First-principles data

With r2SCAN meta-GGA, we obtain for Fe5Ni6Cu (No. 65) a magnetic moment at the Cu site of 0.06 μ_B.
With r²SCAN+rVV10, we obtain for cadmium tetrabromoaluminate (No. 12) a formation enthalpy of -1.19 eV per atom.